First-principles data

When Cl_O-N_O in α-alumina (charge +1, spin 1/2, about C1 symmetry, nucleus: O with 4 Al at 1.86 to 2.00 Å, 2.64 Å from the atom with the most spin) is calculated with r2SCAN on HSE06 geometries, the ¹⁷O quadrupolar coupling constant C_Q is 2.17 MHz and the spin-up minus spin-down electron count in the atom's Voronoi cell is 0.042 electrons. When the oxygen recoil atom in IGZO (InGaZnO₄) (layered, Ga/Zn-ordered structure, axes b < a < c, bonded to 1 Ga and 3 In, 182-atom cell at 0 K, kicked about 3° off [001], 56° from pointing at a bonded neighbour, on a line that passes 1.7 Å from the O atom 4.5 Å ahead) is calculated with r2SCAN molecular dynamics (remark: may be off, as a trajectory didn't conserve energy well), the maximum displacement of the primary knock-on atom after a recoil of 15.7 eV is 5.57 Å.